Computed values

r²SCAN on HSE06 geometries predicts that the $\mathrm{Sr_{Hf}}$–$\mathrm{Sr_{Hf}}$ complex in o-hafnia (space group Pca2$_{1}$) (spin-1/2 center with charge -1 and roughly C1 symmetry) (remark: the electron may be partly the host's own) has a total spin-up minus spin-down population of the Hf atoms of -0.02 electrons, a total spin-up minus spin-down population of the O atoms of 0.99 electrons and a total spin-up minus spin-down population of the Sr atoms of 0.02 electrons.